First-principles data

Q: What does GGA-PBEsol give for N diffusion along the coincidence interface of Ir(111) with N-terminated wurtzite AlN(000-1) (4:3 supercell match, relative rotation 30°, with the strain (1% and 1%) applied to AlN) (remark: the same calculation in r2SCAN missed its lab check; an idealized interface)?
A: The energy of the substitutional N above the most stable state of N there is 1.53 eV and the energy of the interstitial N above the most stable state of N there is 0.00 eV.